{"formula": "Σ51 (772)[1-10] symmetric tilt grain boundary in bcc W", "xc": "RPBE", "remark": "the same calculation in r2SCAN missed its lab check", "interfacial energy of the grain boundary [J m-2]": 2.406}
{"formula": "the Σ11 (332)[1-10] symmetric tilt grain boundary in bcc Ta", "xc": "RPBE", "remark": "the same calculation in r2SCAN missed its lab check", "interfacial energy of the grain boundary [J m-2]": 1.163}